r²SCAN gives GaAs (F-43m) with C replacing 1.56% of the As atoms (3.4×10²⁰ cm⁻³) (without spin-orbit coupling, periodic arrangement of neutral dopant atoms, undoped bulk r2SCAN cell dimensions) (remark: the same calculation in HSE06 missed its lab check) a rise of the absorption edge of 0.198 eV, an optical effective mass of the holes of 0.403 m_e and a unscreened plasma energy of 1.08 eV. TASK on r2SCAN geometries predicts that GaN (P63mc) at a doping level of 1.2×10²¹ cm⁻³ (2.78% substitution of Ga by Sn) (without spin-orbit coupling, periodic arrangement of neutral dopant atoms, undoped bulk r2SCAN cell dimensions) (remark: the same calculation in HSE06 missed its lab check) has a rise of the absorption edge (undoped host with as many electrons in rigid bands) of 1.516 eV, an optical effective mass (undoped host with as many electrons in rigid bands) of 0.445 m_e and a unscreened plasma energy (undoped host with as many electrons in rigid bands) of 1.95 eV. r²SCAN gives GaAs (F-43m) with Te replacing 3.7% of the As atoms (8.1×10²⁰ cm⁻³) (without spin-orbit coupling, periodic arrangement of neutral dopant atoms, undoped bulk r2SCAN cell dimensions) (remark: the same calculation in HSE06 missed its lab check) a rise of the absorption edge (undoped host with as many electrons in rigid bands) of 0.826 eV, an optical effective mass (undoped host with as many electrons in rigid bands) of 0.204 m_e and a unscreened plasma energy (undoped host with as many electrons in rigid bands) of 2.34 eV. r²SCAN gives F-43m InAs with [Zn_In] = 1.1×10²¹ cm⁻³ (6.25% of In sites) (periodic doping, neutral charge state, lattice vectors held at pristine r2SCAN+rVV10 values, SOC off) (remark: the same calculation in HSE06 missed its lab check) a rise of the absorption edge (undoped host with as many holes in rigid bands) of 0.555 eV, an optical effective mass (undoped host with as many holes in rigid bands) of 0.499 m_e and a unscreened plasma energy (undoped host with as many holes in rigid bands) of 1.75 eV. r²SCAN predicts that hexagonal GaN (P63mc) in which Ge substitutes for 1.39% of the Ga (dopant concentration 6.1×10²⁰ cm⁻³) (without spin-orbit coupling, periodic arrangement of neutral dopant atoms, undoped bulk r2SCAN cell dimensions) (remark: the same calculation in HSE06 missed its lab check) has a rise of the absorption edge (undoped host with as many electrons in rigid bands) of 1.088 eV, an optical effective mass (undoped host with as many electrons in rigid bands) of 0.370 m_e and a unscreened plasma energy (undoped host with as many electrons in rigid bands) of 1.51 eV. LAK on r2SCAN geometries predicts that F-43m InAs with [Mg_In] = 1.1×10²¹ cm⁻³ (6.25% of In sites) (periodic doping, neutral charge state, lattice vectors held at pristine r2SCAN+rVV10 values, SOC off) (remark: the same calculation in HSE06 missed its lab check) has a rise of the absorption edge of 0.654 eV, an optical effective mass of the holes of 0.545 m_e and a unscreened plasma energy of 1.68 eV. HSE06 on r2SCAN geometries predicts that F-43m InP with [Si_In] = 1.2×10²¹ cm⁻³ (6.25% of In sites) (periodic doping, neutral charge state, lattice vectors held at pristine r2SCAN+rVV10 values, SOC off) (remark: this method missed its lab check) has a rise of the absorption edge (undoped host with as many electrons in rigid bands) of 1.220 eV, an optical effective mass (undoped host with as many electrons in rigid bands) of 0.293 m_e and a unscreened plasma energy (undoped host with as many electrons in rigid bands) of 2.40 eV. r²SCAN predicts that the P42/mnm phase of SnO2 in which hydrogen substitutes for 1.04% of the oxygen atoms (5.7×10²⁰ dopants per cm³) (without spin-orbit coupling, periodic arrangement of neutral dopant atoms, undoped bulk r2SCAN cell dimensions) (remark: the same calculation in HSE06 missed its lab check) has a rise of the absorption edge (undoped host with as many electrons in rigid bands) of 1.027 eV, an optical effective mass (undoped host with as many electrons in rigid bands) of 0.344 m_e and a unscreened plasma energy (undoped host with as many electrons in rigid bands) of 1.52 eV. TASK on r2SCAN geometries predicts that R3m-structured InGaZnO4 with 7.7×10²⁰ Sn atoms per cubic centimeter in place of 6.25% of its In atoms (periodically doped crystal, Ga and Zn segregated by layer, neutral dopants, cell held at the pristine r2SCAN size and shape, no spin-orbit interaction) (remark: the same calculation in HSE06 missed its lab check) has a rise of the absorption edge (undoped host with as many electrons in rigid bands) of 0.922 eV, an optical effective mass (undoped host with as many electrons in rigid bands) of 0.402 m_e and a unscreened plasma energy (undoped host with as many electrons in rigid bands) of 1.62 eV. r²SCAN gives GaAs (F-43m) with Si replacing 1.56% of the As atoms (3.4×10²⁰ cm⁻³) (without spin-orbit coupling, periodic arrangement of neutral dopant atoms, undoped bulk r2SCAN cell dimensions) (remark: the same calculation in HSE06 missed its lab check) a rise of the absorption edge of 0.262 eV, an optical effective mass of the holes of 0.404 m_e and a unscreened plasma energy of 1.08 eV. r²SCAN predicts that GaAs (F-43m) with Cd on 3.12% of the Ga sites (6.9×10²⁰ cm⁻³) (periodic array of neutral dopants, at the undoped r2SCAN lattice, no spin-orbit coupling) (remark: the same calculation in HSE06 missed its lab check) has a rise of the absorption edge (undoped host with as many holes in rigid bands) of 0.417 eV, an optical effective mass (undoped host with as many holes in rigid bands) of 0.409 m_e and a unscreened plasma energy (undoped host with as many holes in rigid bands) of 1.52 eV. TASK on r2SCAN geometries predicts that C2/m β-Ga2O3 with 5.56% F-for-O substitution (3.2×10²¹ dopants per cm³) (periodic supercell, dopant charge state q = 0, site next to 3 Ga (1 on tetrahedral sites), undoped r2SCAN cell parameters, site point group m, SOC not included) (remark: the same calculation in HSE06 missed its lab check; another form is close in energy, and other methods may prefer it) has a rise of the absorption edge (undoped host with as many electrons in rigid bands) of 1.821 eV, an optical effective mass (undoped host with as many electrons in rigid bands) of 0.597 m_e and a unscreened plasma energy (undoped host with as many electrons in rigid bands) of 2.71 eV. HSE06 on r2SCAN geometries predicts that ZnO (P63mc) at a doping level of 2.6×10²¹ cm⁻³ (6.25% substitution of Zn by Zr) (without spin-orbit coupling, periodic arrangement of neutral dopant atoms, undoped bulk r2SCAN cell dimensions) (remark: this method missed its lab check) has a rise of the absorption edge (undoped host with as many electrons in rigid bands) of 2.791 eV, an optical effective mass (undoped host with as many electrons in rigid bands) of 0.668 m_e and a unscreened plasma energy (undoped host with as many electrons in rigid bands) of 3.31 eV. HSE06 on r2SCAN geometries gives diamond-structure Ge (Fd-3m) in which As replaces 1.56% of the atoms (N_As = 6.8×10²⁰ cm⁻³) (periodic neutral impurities, r2SCAN lattice of the undoped host, spin-orbit coupling neglected, conduction band minimum taken at the L point) (remark: this method missed its lab check) a rise of the absorption edge (undoped host with as many electrons in rigid bands) of 0.461 eV, an optical effective mass (undoped host with as many electrons in rigid bands) of 0.167 m_e and a unscreened plasma energy (undoped host with as many electrons in rigid bands) of 2.37 eV. TASK on r2SCAN geometries predicts that F-43m InP with [Be_In] = 1.2×10²¹ cm⁻³ (6.25% of In sites) (periodic doping, neutral charge state, lattice vectors held at pristine r2SCAN+rVV10 values, SOC off) (remark: the same calculation in HSE06 missed its lab check) has a rise of the absorption edge (undoped host with as many holes in rigid bands) of 0.502 eV, an optical effective mass (undoped host with as many holes in rigid bands) of 0.520 m_e and a unscreened plasma energy (undoped host with as many holes in rigid bands) of 1.80 eV. TASK on r2SCAN geometries predicts that C2/m β-Ga2O3 with 8.33% Ce-for-Ga substitution (3.2×10²¹ dopants per cm³) (ordered neutral dopants, site CN = 6 (O neighbors), undoped-host lattice (r2SCAN), w/o SOC) (remark: the same calculation in HSE06 missed its lab check; dopant states pin the Fermi level, so the carrier count is an estimate) has a rise of the absorption edge (undoped host with as many electrons in rigid bands) of 0.454 eV, an optical effective mass (undoped host with as many electrons in rigid bands) of 0.358 m_e and a unscreened plasma energy (undoped host with as many electrons in rigid bands) of 0.989 eV.